First-principles data

Crystal	Symmetry	Case	Method	Remark	Result
2H-phase WSe₂ (P63/mmc) with 4.17% Sn-for-W substitution (dopant concentration 6.7×10²⁰ cm⁻³)	-	bulk layered crystal, charge-neutral dopants in a periodic supercell, lattice of the undoped host from r2SCAN+rVV10, local symmetry -6m2, spin-orbit omitted	r2SCAN on r2SCAN+rVV10 geometries	not checked against measurements; another form is close in energy, and other methods may prefer it	calculated doping-induced change in the separation of the host-like conduction and valence band edges 0.100 eV
a-HfO₂ terminated by OH at an areal density of 6.7 nm⁻²	-	band of the antisymmetric Si-C stretch of CH3 bonded to Si (mixed with the rock of CH3 bonded to Si; 2 modes per cell) at the reacting site after the step O-H* + SiMe3(NMe2) → O-SiMe3* + HNMe2, cell area 1.2 nm²	rev-vdW-DF2	not checked against measurements; one small patch, and a learned potential made the glass; the product may have lower forms	infrared band strength per cell for out-of-plane polarisation 2.5 km/mol
bare TiN(100)	-	reaction GaEt3 → GaEt2* + Et* (dissociative adsorption), 1.16 nm² cell	rev-vdW-DF2//r2SCAN+rVV10	not checked against measurements	reactant adsorption energy (negative if bound) -1.33 eV; reaction energy relative to the separated reactants -0.58 eV
alpha-cristobalite SiO₂ (101) surface carrying 4.9 × 10¹⁴ single silanols/cm²	-	band of the O-H stretch of hydrogen-bonded OH bonded to Hf and Si (one mode per cell) at the reacting site before the step O-HfCl3* + Me2NNH2 → O-HfCl2(NHNMe2)* + HCl (earlier: HfCl4 binds at O-H and loses Cl as HCl), cell area 1.6 nm²	r2SCAN+rVV10	such values missed their lab check in r2SCAN+rVV10	harmonic frequency 3537 cm^-1; harmonic vibrational frequency upon H-to-D isotopic substitution 2576 cm^-1
rearranged form of fluorinated α-Al2O3(1-102), with terminal F and bridging F, after replacing 3.3 O per nm² by 2 F each	-	reaction O(surface) + F2(g) → 2 F(surface) + 1/2 O2(g), 1.22 nm² cell	rev-vdW-DF2//r2SCAN+rVV10	not checked against measurements; a rebuilt layer, which a real surface needn't reach	average reaction energy from zero to this coverage -4.53 eV
Si at the Σ7 (321)[-111] symmetric tilt grain boundary in fcc Cu	-	substituting for Cu, 1.05 solute atoms per nm²	r2SCAN meta-GGA	-	nearest-neighbour Si–Cu spacing (minimum) 2.28 Å; q_Bader(Si solute) 0.20 e; extra boundary-normal displacement of the grains compared with the clean boundary (positive = expansion) -0.01 Å
Zr	P6₃/mmc	beryllium diffusion via vacancies, substituting for Zr, as a complex with a vacant Zr site	r2SCAN meta-GGA	this method missed its lab check on differences between solutes	E_a for diffusion, equilibrium c_v 3.28 eV; activation energy of diffusion at a fixed vacancy concentration 0.99 eV
clean rutile TiO₂(110) surface after O → 2 Br exchange at 5.2 O sites per nm²	-	reaction O(surface) + Br2(g) → 2 Br(surface) + 1/2 O2(g), 1.15 nm² surface cell	RPBE//r2SCAN+rVV10	not checked against measurements; a rebuilt layer, which a real surface needn't reach; sensitive to the slab's thickness	average reaction energy from zero to this coverage 1.55 eV
amorphous ternary oxide containing gallium and zinc in a mole ratio of 1 to 1	-	Zn atom (with a share of the trapped electrons; neighbours O at 1.85 and 2.36 Å; nearest metal Ga at 2.39 Å; 1.89 Å from the defect) at an O vacancy (charge 0; the missing O was bonded to 2 Ga and 1 Zn; nearest metals Ga at 1.7 Å, Zn at 1.9 Å, Ga at 2.9 Å, Ga at 3.0 Å and Ga at 3.6 Å)	r2SCAN ΔSCF	not checked against measurements; a learned potential made the glass; includes a lasting rearrangement of the glass	XPS chemical shift ΔE_b of the Zn 2p level relative to its mean in the defect-free film 0.78 eV
Co(iPr-dad) adsorbed on Co/Si-terminated CoSi(100) precovered with 15.4 Si per nm²	-	1.56 nm² cell, iPr-dad: 1,4-diisopropyl-1,4-diazabutadiene	rev-vdW-DF2	this method missed its lab check on clean surfaces; the surface itself rearranges; the layer rearranges into a higher form than its reference, and a lower one may exist; the layer is metastable	reaction energy to form it from solid cobalt and gaseous CH₄, NH₃ and H₂ 5.10 eV; ΔΔE_ads vs. clean surface (positive = weaker binding) -0.74 eV
Si dangling bond (backed by three N) with the Si replaced by P, near the interface of Si₃N₄ on the polar faces of Al₀.₂₅Ga₀.₇₅N	-	a-Si₃N₄/Al₀.₂₅Ga₀.₇₅N(0001̄) N-face, interface 2, 5.1 Å into the a-Si₃N₄	TASK	one site in one model; shallow levels aren't counted; the defect moves or rebonds away from this site	charge state with minimum formation energy at the Al₀.₂₅Ga₀.₇₅N VBM 2 e; stable charge state for the Fermi level at the Al₀.₂₅Ga₀.₇₅N conduction band minimum -2 e
CrSi₂	P6₂22	C40 phase, under uniaxial tensile stress along [101̄0]	r2SCAN meta-GGA	-	initial modulus of elasticity 419 GPa